One impact of a neutral 30 eV Ar atom on graphite (0001) (incident along the normal, on a line that passes 0.70 Å from C at the top and 0.72 Å from C at the top, slab at 0 K, at the moment of the greatest force on the projectile) was studied in r2SCAN+rVV10 on r2SCAN geometries (remark: not checked against measurements; one trajectory, not a mean), where its potential energy (relative to the slab at rest and the projectile far away) equals 15.17 eV.

Interstitial Ge in zinc-blende SiGe in F-43m (an ordered alloy, net spin 0 μB at charge +2 and 1 μB at charge +1) was studied in HISS (remark: one charge is never the lowest (negative U)), where its mass-weighted displacement ΔQ between the charge states (+2/+1) equals 1.82 amu^½ Å and its largest displacement of an atom between the charge states (+2/+1) equals 0.08 Å.

Within CCSD(T)//ωB97X-D3(BJ), the process AlH2(OSiH3)(g) + e⁻ → AlH2(g) + SiH3O⁺(g, rearranged) + 2e⁻ (remark: not checked against measurements) is found to have a thermochemical threshold energy at 0 K of 12.07 eV.

Within PBE0-D3(BJ), the gas-phase reaction TaF4(SH) → TaF4 + SH (remark: not checked against measurements) is found to have a bond dissociation enthalpy at 298 K of 326.4 kJ/mol and a reaction entropy at 298 K and 1 bar of 153 J/(mol K).

Within HSE06 on r2SCAN+rVV10 geometries, boron-doped AlN, rocksalt phase, doping level 2.08% of cation sites (stress-free, one quasi-random Al47BN48 cell) (remark: the same calculation in r2SCAN+rVV10 missed its lab check) is found to have an energy relative to the wurtzite phase of 316.2 meV per formula unit.

Within PBEsol on HSE06 geometries, the B_Si-B_Si complex in 4H-silicon carbide in P63mc (4H polytype, charge -1, spin 1/2, on the hexagonal site of Si and the hexagonal site of Si, about C1 symmetry, nucleus: C with 4 Si at 1.88 to 1.89 Å, 2.95 Å from the atom with the most spin) is found to have an isotropic ¹³C hyperfine coupling a of 9.22 MHz, an axial ¹³C hyperfine coupling b (A∥ = a + 2b) of 3.72 MHz and a net spin on the atom (in its Voronoi cell) of 0.035 electrons.

Within r2SCAN+rVV10, polar orthorhombic (Pca21) ZrO2 with Y on 6.25% of the cation sites and Nb on 6.25% of the cation sites ((001) film at -2% biaxial strain, one quasi-random Zr28Y2Nb2O64 cell, uniform polarization reversal with oxygen crossing the cation planes, through Pbcm) (remark: not checked against measurements) is found to have a switching barrier of 111.7 meV per formula unit, an energy of the reversed state relative to the start, with the dopants left in place of 0.4 meV per formula unit and a spontaneous polarization (half the charge switched along c) of 64.5 μC/cm².

Within r2SCAN-D4//ωB97X-D3(BJ), the gas-phase ion-pair process e + S2Cl2 → SCl⁺ + SCl⁻ + e (parent molecule: disulfur dichloride) (remark: not checked against measurements) is found to have a thermochemical threshold energy at 0 K of 9.83 eV.

Within ωB97M-V/SMD//B3LYP-D4, the first intermediate in the cleavage of the In–P bond of the InP cluster model In(OH)2(H2O)-PH2 by H2SO4 in aqueous solution (3 further explicit waters, etchant at 1 mol/L, its parts already together, a path on which the metal first binds the new group; at this point: with the bond whole and a new group other than water on the metal) is found to have a In-P Wiberg bond order (bond to the leaving group) of 0.97, an intrinsic atomic orbital charge on the central In of 1.34 e and an intrinsic atomic orbital charge on the leaving P of -0.22 e.

the reaction Rh(C2H4)2(acac)* → Rh(CH3C(O)CHC(CH2)O)(C2H4)2* + H* on Rh(111) (acac: acetylacetonate) was studied in rev-vdW-DF2 (remark: it probably has a faster way to split), where its C-H distance in the transition state (breaking bond) equals 1.40 Å, its magnitude of the transition state's imaginary frequency (rigid slab) equals 688 cm-1, its net Bader charge on the adsorbate in the transition state equals -0.31 e and its zero-point correction to the forward barrier equals -0.15 eV.

polar orthorhombic (Pca21) ZrO2 with Y on 12.5% of the cation sites and Mo on 6.25% of the cation sites (stress-free, one quasi-random Zr26Y4Mo2O64 cell) was studied in PBEsol (remark: not checked against measurements), where its mean optical permittivity equals 5.59.

Within r2SCAN+rVV10, a loss peak (mostly the O-H stretch of hydrogen-bonded OH bonded to Si) in the infrared difference spectrum (after less before, reacting groups only, field normal to the surface, 20 cm-1 line width) of the step Hf-O-H* + SiH3(NiPr2) → Hf-O-SiH3* + HNiPr2 (earlier: HfCl4 binds at O-H and loses Cl as HCl, then H2O replaces the grafted group's Cl with OH, releasing HCl (three times)) on α-cristobalite SiO2(101) with 4.9 single silanols per nm² (1.6 nm² cell) (remark: not checked against measurements; the product may have lower forms) is found to have an infrared intensity lost (per cell, as that of one line of the same height) of 250 km/mol.

A Ru atom (bonded to 7 C) of intact adsorbed tricarbonyl(1,3-cyclohexadiene)ruthenium on hydroxylated m-HfO2(-111) with terminal and bridging OH coverages of 2.3 and 2.3 nm⁻² (coverage 0.76 per nm²) was studied in r2SCAN ΔSCF on r2SCAN+rVV10 geometries (remark: not checked against measurements; less sure for a transition metal in a compound), where its core-level Ru 3d5/2 binding-energy shift (relative to Ru bonded to 7 C in gaseous Ru(chd)(CO)3) equals -0.17 eV, its initial-state part of the Ru 3d5/2 shift (relative to Ru bonded to 7 C in gaseous Ru(chd)(CO)3) equals 0.78 eV and its final-state (screening) part of the Ru 3d5/2 shift (relative to Ru bonded to 7 C in gaseous Ru(chd)(CO)3) equals -0.95 eV.

The etch step (*O)2(*SiF)SiF + HF(g) → (*O)2SiF2 + *SiHF (HF breaking the Si-Si dimer bond; O inserted in two of its back bonds) on Si(100)-2×1 with the dangling bond of every dimer atom saturated by one F (1.18 nm² cell) was studied in HSE06-D3(BJ)//r2SCAN+rVV10 with a ωB97M-V cluster correction (remark: r2SCAN+rVV10 missed its lab check on barriers), where its activation barrier (from the adsorbed state) equals 1.82 eV, its transition-state energy (relative to the separated reactants) equals 1.56 eV, its reverse barrier equals 3.62 eV and its overall barrier (largest rise from any state to a later one) equals 1.82 eV.

An In atom (with a share of the trapped electrons; neighbours O at 2.09, 2.17, 2.18, 2.21 and 2.42 Å; nearest metal Ga at 2.80 Å; 2.01 Å from the defect) at an O vacancy (charge 0; the missing O was bonded to 2 In, 1 Ga and 1 Zn; nearest metals Ga at 1.7 Å, In at 2.0 Å, In at 2.2 Å, Zn at 2.2 Å and Zn at 3.1 Å) in a-In–Ga–Zn–O with cation ratio In:Ga:Zn = 2:1:1 was studied in r2SCAN ΔSCF (remark: not checked against measurements; a learned potential made the glass; it may ionize in a larger cell), where its core-level In 3d binding-energy shift (relative to its element's mean in the defect-free film) equals -0.60 eV.

a two-atom system of uncharged Ar and Ca in free space (lowest electronic state found, relative to the separate atoms) was studied in scalar-relativistic Hartree-Fock (remark: not checked against measurements), where its interaction energy (0.2 Å apart) equals 7105.8 eV, its interaction energy (0.25 Å apart) equals 4573.3 eV, its interaction energy (0.3 Å apart) equals 3082.8 eV, its interaction energy (0.35 Å apart) equals 2116.6 eV, its interaction energy (0.4 Å apart) equals 1507.3 eV and its interaction energy (0.45 Å apart) equals 1111.5 eV.

Within r2SCAN-D4//ωB97X-D3(BJ), the gas-phase ion-pair formation e⁻ + TeCl → Te⁺ + Cl⁻ + e⁻ (remark: not checked against measurements) is found to have a thermochemical threshold energy at 0 K of 8.18 eV.

Within r2SCAN+rVV10//rev-vdW-DF2, Si adatom on the Mo(110) surface with an initial F areal density of 10.7 nm⁻² (1.12 nm² cell) (remark: the same calculation in rev-vdW-DF2 missed its lab check on clean surfaces; the layer rearranges into a higher form than its reference, and a lower one may exist; the layer has a lower arrangement that the search missed) is found to have a formation energy (against SiH4(g) and H2(g)) of -0.70 eV and a change in adsorption energy from the clean surface (positive if weaker) of 0.50 eV.

Within PBEsol, S_Si substitutional defect at the coincidence-site interface of tetragonal-phase MoSi2(110) and N-terminated WC-structured TaN(0001) (one solute atom per 0.71 nm², matched at 4:9 surface cells, rotated by 0.1°, TaN strained by 2.8% and 2.5%) (remark: the same calculation in r2SCAN missed its lab check; an idealized interface, with no sites tried inside the TaN; the fracture surfaces are metastable) is found to have a Rice-Wang change in the work of separation per solute atom (negative if embrittling) (solute on the MoSi2 fracture surface) of -2.83 eV.

An In atom (bonded to 5 O; 3.38 Å from the defect) at an O vacancy (charge +2; the missing O was bonded to 3 In and 1 Zn; nearest metals Zn at 1.9 Å, In at 2.1 Å, In at 2.4 Å, In at 2.9 Å and In at 3.3 Å) in amorphous In-Zn oxide (In:Zn = 2:1) was studied in r2SCAN (remark: not checked against measurements; a learned potential made the glass; includes a lasting rearrangement of the glass; without the cell's charged background, about 0.2 eV higher per unit of positive charge; with the core hole its sign may differ), where its initial-state In 1s binding-energy shift (relative to its element's mean in the defect-free film) equals 0.16 eV and its initial-state In 1s binding-energy shift (relative to the same atom without the defect) equals 0.27 eV.

An H atom (neighbours Zn at 1.67 Å (which has 3 O), Zn at 1.73 Å (4 O); nearest O at 2.38 and 2.52 Å) with the most spin in its sphere at interstitial H (charge 0; as H on metal; nearest metals Zn at 1.7 Å, Zn at 1.7 Å, In at 3.0 Å, Ga at 3.3 Å and Zn at 3.7 Å) in amorphous In-Ga-Zn oxide (In:Ga:Zn = 5:1:6) was studied in r2SCAN (remark: a learned potential made the glass; the structure isn't a minimum in HSE06; this form is never the stable one in HSE06), where its isotropic ¹H hyperfine coupling equals 536 MHz, its principal ¹H hyperfine value (smallest in size) equals 534 MHz, its principal ¹H hyperfine value (middle in size) equals 535 MHz and its principal ¹H hyperfine value (largest in size) equals 539 MHz.

The N_O-V_Al complex in corundum (alumina) (charge -3, spin 1/2, about C1 symmetry, nucleus: O with 4 Al at 1.83 to 1.97 Å, 2.67 Å from the atom with the most spin) was studied in HSE06, where its principal ¹⁷O hyperfine value (smallest in size) equals -5.78 MHz, its principal ¹⁷O hyperfine value (middle in size) equals -5.80 MHz, its principal ¹⁷O hyperfine value (largest in size) equals -14.6 MHz and its core-polarization part of the isotropic ¹⁷O hyperfine coupling equals 1.98 MHz.

The vacancy-mediated Rh self-diffusion jump in rhodium aluminide (RhAl) in Pm-3m (2.98 Å jump with fractional vector 1, 0, 0) was studied in PBEsol (remark: not checked against measurements), where its energy barrier equals 3.51 eV.

Within ωB97X-D3(BJ), the product complex of the gas-phase ligand exchange SiBr4 + AlH(CH3)2 → SiHBr3 + Al(CH3)2Br (singlet) is found to have a Si-Br distance (bond that the reaction breaks) of 3.62 Å, a Si-Br Mayer bond order (bond that the reaction breaks) of 0.05, a Al-H distance (bond that the reaction breaks) of 3.39 Å, a Al-H Mayer bond order (bond that the reaction breaks) of 0.00, a Si-H distance (bond that the reaction forms) of 1.46 Å and a Si-H Mayer bond order (bond that the reaction forms) of 0.93.